Calculated properties

According to r2SCAN+SOC, intermetallic AgHg$_{2}$Cu$_{3}$ (space group P$\bar{3}$m1, no. 164) has an electronic DOS in a window of about ±0.2 eV centered on the Fermi energy of 0.280 states/eV per atom.
At the DFT (PBEsol) level, intermetallic ZrCu$_{2}$Al (space group P6$_{3}$/mmc, no. 194) shows a K$_{0}$ of 141 GPa.
According to rev-vdW-DF2, RaAlInBr$_{6}$ (radium aluminum indium bromide) (space group R3, no. 146) has an excess enthalpy over a mechanical mixture of R3 RaIn$_{2}$Br$_{6}$ and R3 RaAl$_{2}$Br$_{6}$ of -10.53 meV/atom.
According to r2SCAN meta-GGA, Ga$_{2}$NSb (space group Pmc2$_{1}$, no. 26) (-2.4% uniaxial strain along [100]) has a lowest q = 0 optical phonon frequency ν$_{opt}$ (minus sign if imaginary) of 40.57 cm^-1.
According to HSE06+D3, HOF (space group P212121) (at 2 GPa) has a lattice parameter along the a axis of 3.956 Å, a unit cell dimension b of 4.738 Å, a c lattice constant of 5.675 Å, a D$_{calc}$ of 2.248 g/cm³, a ⟨d$_{NN}$⟩ of 1.134 Å and a min. O–1NN distance of 0.993 Å.
At the DFT (PBEsol) level, K$_{2}$TaNbO$_{6}$ (potassium tantalum niobium oxide) (space group Imm2, no. 44) (-2% biaxial strain in the (010) plane) (remark: without LO-TO splitting) shows a top zone-centre optical mode of 945 cm^-1.
According to r2SCAN meta-GGA, Na$_{2}$CdI$_{4}$ (sodium cadmium iodide) (space group Cmmm, no. 65) has a lowest q = 0 optical phonon frequency ν$_{opt}$ (minus sign if imaginary) of 38.80 cm^-1, a ⟨ε$_{∞}$⟩ of 3.572 and a direction-averaged n(0) of 1.890.
According to HISS, VMnIn2 (space group F-43m) has an electronic DOS in a window of about ±0.2 eV centered on the Fermi energy of 0.527 states/eV per atom, a spin polarisation of the electronic states near the Fermi level of 9.06 % and a maximum site-projected spin moment of 4.889 μ_B.
At the HSE06 hybrid DFT level, BaSe2S (space group P-421m) (-2% uniaxial strain along [100]) (remark: without LO-TO splitting) shows a top zone-centre optical mode of 394 cm^-1.
According to LDA (VWN), Ru2Al3 (space group I4/mmm) (+2.25% shear strain between [100] and [001]) has an electronic DOS in a window of about ±0.2 eV centered on the Fermi energy of 0.284 states/eV per atom.
According to DFT (PBEsol), CdBe$_{3}$Te$_{4}$ (cadmium beryllium telluride) (space group R3m, no. 160) has a lowest q = 0 optical phonon frequency ν$_{opt}$ (minus sign if imaginary) of 32.23 cm^-1, a ⟨ε$_{∞}$⟩ of 7.963, a direction-averaged n(0) of 2.822 and a birefringence Δn (n$_{e}$ − n$_{o}$) of 0.085.
According to DFT-LDA, K2CaCl4 (space group C2/m) (+1% biaxial strain in the (010) plane) has an energy difference ΔE with respect to the unstrained lattice of 0.522 meV/atom and a mean in-plane stress (negative in compression) of 0.414 GPa.
According to PET-OMAD-S+D3(BJ) (machine-learned potential), TiSi$_{2}$C$_{3}$ (space group P3m1, no. 156) has a lowest q = 0 optical phonon frequency ν$_{opt}$ (minus sign if imaginary) of 119.1 cm^-1, an orientation-averaged phonon thermal conductivity at 300 K of 123.3 W/(m·K), a κ$_{L}$ perpendicular to c at 300 K of 154.7 W/(m·K), a c-axis κ$_{lat}$ at 300 K of 60.45 W/(m·K) and an isotropic average of the lattice thermal conductivity tensor at 300 K in the absence of isotopic disorder of 139.2 W/(m·K).
According to rVV10, HfTiSe$_{2}$Te$_{2}$ (space group P$\bar{3}$m1, no. 164) (+0.5% uniaxial strain along [11-20]) has a lowest q = 0 optical phonon frequency ν$_{opt}$ (minus sign if imaginary) of 26.49 cm^-1.
At the MACE-MPA-0 (machine-learned potential) level, Ta$_{2}$Nb$_{2}$CN$_{3}$ (space group Amm2, no. 38) (remark: without LO-TO splitting) shows a top zone-centre optical mode of 575 cm^-1.
According to PET-OMat-S (machine-learned potential), MgCd$_{3}$S$_{4}$ (magnesium cadmium sulfide) (space group P$\bar{4}$3m, no. 215) (-2.4% biaxial strain in the (001) plane, other dimensions held) has an energy difference ΔE with respect to the unstrained lattice of 11.04 meV/atom and a mean in-plane stress (negative in compression) of -3.056 GPa.
According to HISS, B19 MoRh (+2.4% uniaxial strain along [010]) has an electronic DOS in a window of about ±0.2 eV centered on the Fermi energy of 0.605 states/eV per atom, an average Fermi velocity of 6.238 10⁵ m/s and a uniaxial stress (+ tensile, − compressive) of 11.08 GPa.
According to DFT (PBEsol), intermetallic ZrTi$_{2}$AlIn$_{2}$ (space group I4/mmm, no. 139) has a V/N of 19 Å^3/atom.
According to DFT (PBEsol), TiNb$_{2}$Si$_{2}$C$_{5}$ (space group P3m1, no. 156) has a formation energy per atom of 0.0 eV atom⁻¹.
According to DFT (PBEsol), PbGe2Cl6 (space group C2/m) has a m$_{e}$* of 0.51 m_e.
At the HSE06 hybrid DFT level, Cs$_{2}$AuH$_{5}$ (cesium gold hydride) (space group I4mm, no. 107) shows a computed VBM–CBM gap of 2.3 eV.
At the r2SCAN meta-GGA level, Y$_{3}$ScS$_{8}$ (yttrium scandium sulfide) (space group P1, no. 1) shows a V/N of 22 Å^3/atom.
According to RPA@r2SCAN, delafossite CuGaO2 (space group R-3m) has a formation energy per atom of -1.6 eV atom⁻¹.
According to MS1, intermetallic Pd$_{4}$CuAl$_{3}$ (space group P4/mmm, no. 123) (remark: doubtful: it includes the strain energy of another functional's geometry) has a formation energy per atom of -0.8 eV atom⁻¹.